Q: What does mTASK give for Ga2Hg2Cu2TeS5 (P1, No. 1)?
A: The electron effective mass is 0.13 mₑ.

Q: What does GW (G0W0@PBE) give for Hf2P2Se (P-3m1, No. 164)?
A: The calculated band-gap energy is 0.42 eV.